First-principles data

amorphous phase of InGaZnO4 (270 K/ps quench), O atom (neighbours Ga at 1.91 Å (which has 4 O), Zn at 1.97 Å (4 O), Zn at 2.05 Å (5 O), In at 2.63 Å (6 O); 1.75 Å from the defect) at an O vacancy (charge +2; the missing O was bonded to 1 In, 1 Ga and 1 Zn; nearest metals Ga at 1.7 Å, Zn at 2.4 Å, In at 2.9 Å, Zn at 3.1 Å and In at 3.6 Å) / LAK on r2SCAN geometries (remark: such values missed their lab check; a learned potential made the glass; the structure isn't a minimum in HSE06) / nuclear quadrupole coupling constant C_Q of ¹⁷O -4.88 MHz / EFG asymmetry parameter η 0.65